Calculated properties

[r²SCAN+rVV10] Lu2 Pb1 Se4 (space group #65): volume = 26.4 Å³/atom
[r²SCAN] double perovskite La2MgZrO6: computed least direct gap = 4.80 eV
[r²SCAN+U] Mg1 Ni1 O6 Ti2 (space group #148): formation energy = -2.87 eV/atom
[r²SCAN] Mo1 O6 Ra2 Sr1 (space group #4): volume = 17.0 Å³/atom
[r²SCAN+rVV10] Al1 Li1 S4 Si1 (space group #7): magnetic moment = 0.00 μB/atom
[r²SCAN] Co1 Ge1 Pa1 (space group #62): magnetic moment = 0.00 μB/atom
[r²SCAN] Se1 Te1 V1 (space group #156): volume = 24.6 Å³/atom
[r²SCAN+rVV10] Ag2 O4 W1 (space group #70): magnetic moment = 0.00 μB/atom
[r²SCAN+rVV10] Bi2 O8 Pd5 (space group #115): magnetic moment = 0.00 μB/atom
[r²SCAN+rVV10] BeIn2At4 (space group Fddd): magnetic moment = 0.00 μB/atom
[r²SCAN] B4 La1 Re1 (space group #65): magnetic moment = 0.00 μB/atom
[r²SCAN] CaAgCuF6 (space group R-3): largest atomic moment = 1.04 μB, magnetisation = 0.00 T, lead of parallel spins over the best other order = -12.4 meV per magnetic atom
[r²SCAN] Cr3 S4 (space group #141): largest atomic moment = 3.24 μB, magnetisation = 0.92 T, size of the spin polarisation at Fermi level = 100 %, lead of parallel spins over the best other order = 54 meV per magnetic atom [lab value: Cr3 S4 (monoclinic, C2/m): ordered moment 2.3 μB (for Cr, neutron diffraction)]
[r²SCAN] Co2 F7 K1 (space group #14): formation energy = -2.35 eV/atom
[r²SCAN] I2 Mg2 O9 (space group #1): magnetic moment = 0.00 μB/atom
[r²SCAN+rVV10] Au2 F15 Sc3 (space group #2): density = 3.84 g/cm³, energy above competing phases = 48 meV/atom, cohesive energy = 4.66 eV/atom